We ran DFT (r2SCAN) on Pr2CBr (P63/mmc) and found that its C-site Vzz is 0.59 ×10²¹ V/m², its ηQ(C) is 0.00, its Br-site Vzz is 7.65 ×10²¹ V/m², its ηQ(Br) is 0.00, its abs(CQ) for Br is 57.1 MHz and its highest Br NQR frequency is 28.5 MHz.